DFT results

- Al$_2$O$_6$PbTi [#15]: MACE-MPA-0 (machine-learned potential) (remark: without LO-TO splitting) top zone-centre optical mode 790 1/cm
- V5W2Cr [I4/mmm]: DFT (PBEsol) (remark: without LO-TO splitting) top zone-centre optical mode 318 1/cm
- In6N3PAs2 [P31m]: DFT (PBEsol) (remark: without LO-TO splitting) top zone-centre optical mode 490 1/cm
- NbNiTi [#46]: DFT (PBEsol) (remark: without LO-TO splitting) top zone-centre optical mode 329 1/cm
- LaO$_3$Sc [#11]: SevenNet-l3i5+D3(BJ) (machine-learned potential) (remark: without LO-TO splitting) top zone-centre optical mode 597 1/cm
- C$_6$Ta$_5$Zr [#65]: PET-MAD-S 1.6 (machine-learned potential) (remark: without LO-TO splitting) top zone-centre optical mode 635 1/cm
- Au$_5$Ga$_2$Ge$_2$ [#12]: DFT (PBEsol) (remark: without LO-TO splitting) top zone-centre optical mode 214 1/cm
- Au$_4$InSrZn [#119]: DFT (PBEsol) (remark: without LO-TO splitting) top zone-centre optical mode 201 1/cm
- Ga$_2$La$_5$ [#72]: MACE-MPA-0 (machine-learned potential) (remark: without LO-TO splitting) top zone-centre optical mode 124 1/cm
- AgBSe$_2$ [#122]: PET-MAD-S 1.6+D3(BJ) (machine-learned potential) (remark: without LO-TO splitting) top zone-centre optical mode 576 1/cm
- Al$_3$Fe$_4$Mn [#123]: PET-OMat-S (machine-learned potential) (remark: without LO-TO splitting) top zone-centre optical mode 356 1/cm
- AuLa$_8$Zn$_2$ [#12]: PET-OMAD-S (machine-learned potential) (remark: without LO-TO splitting) top zone-centre optical mode 144 1/cm
- Cu$_7$Ni$_3$ [#12]: EAM (force field) (remark: without LO-TO splitting) top zone-centre optical mode 266 1/cm
- BiGa$_2$O$_8$Sb [#65]: SevenNet-0 (machine-learned potential) (remark: without LO-TO splitting) top zone-centre optical mode 682 1/cm
- Cl$_6$Cs$_2$MnTl [#225]: r2SCAN meta-GGA (remark: without LO-TO splitting) top zone-centre optical mode 242 1/cm
- Ga$_2$LaPdZn [#119]: SevenNet-0 (machine-learned potential) (remark: without LO-TO splitting) top zone-centre optical mode 182 1/cm
- CuGa2AsSe2 [Cmc21, orthorhombic]: MACE-MPA-0 (machine-learned potential) (remark: without LO-TO splitting) top zone-centre optical mode 237 1/cm
- Ba$_2$In$_2$O$_5$ [#12]: DFT (PBEsol) (remark: without LO-TO splitting) top zone-centre optical mode 567 1/cm
- AlCHf$_2$ MAX phase [#194]: DFT (PBEsol) (remark: without LO-TO splitting) top zone-centre optical mode 612 1/cm
- Hg2Zn3S4Se [I-4m2]: DFT (PBEsol) (remark: without LO-TO splitting) top zone-centre optical mode 300 1/cm
- CCuHf$_3$ [#63]: DFT (PBEsol) (remark: without LO-TO splitting) top zone-centre optical mode 592 1/cm
- GaIrZr$_4$ [#97]: PET-OMAD-S (machine-learned potential) (remark: without LO-TO splitting) top zone-centre optical mode 231 1/cm
- HfS$_4$Sn [#26]: rVV10 (remark: without LO-TO splitting) top zone-centre optical mode 318 1/cm
- Nb$_2$TiZn$_6$ [#191]: DFT (PBEsol) (remark: without LO-TO splitting) top zone-centre optical mode 277 1/cm